Simulation summary

| Compound | Space group | Theory | Highest spin moment in any atom-centred sphere [μ_B] |
|---|---|---|---|
| Co6 La5 | Cmmm, no. 65 | r2SCAN | 1.62 |